Computed values

At the HSE06 ΔSCF on r2SCAN+rVV10 geometries level, a C atom (in C4H10AlO; bonded to 3 H and Al) of the adsorbed product of the step O-H* + AlMe2(OiPr) → O-AlMe(OiPr)* + CH4 on hydroxylated monoclinic HfO2(-111), with 2.3 terminal OH, 2.3 bridging OH and 2.3 H2O per nm² (coverage 0.76 per nm²) (remark: its lab check passed, but had no case like this; the product may have lower forms) shows a C 1s BE (vs. E_vac of the adsorbate-free surface, one-point calibration to experiment) of 288.69 eV.

At the PBEsol ΔSCF on r2SCAN+rVV10 geometries level, a C atom (bonded to 3 H and C; one of 4 alike) of intact adsorbed Zr(NEtMe)4 on bare β-Si3N4(0001) (coverage 0.67 per nm²) (remark: its lab check passed, but had no case like this; the surface is metastable, as it has a lower form; partly dissociated, with a bond stretched by over 18%) shows a C 1s BE (vs. E_vac of the adsorbate-free surface, one-point calibration to experiment) of 290.45 eV.

According to r2SCAN ΔSCF on r2SCAN+rVV10 geometries, a C atom (in a molecule with no bond to the surface; bonded to 3 H and O; C-O 1.39 Å; one of 3 alike) of intact adsorbed Hf(OMe)4 on α-cristobalite SiO2(101) with 2.4 OSiMe3 and 2.4 OH per nm² (coverage 0.61 per nm²) (remark: its lab check passed, but had no case like this; one of several forms of this termination) has a C 1s BE (vs. E_vac of the adsorbate-free surface, one-point calibration to experiment) of 291.53 eV.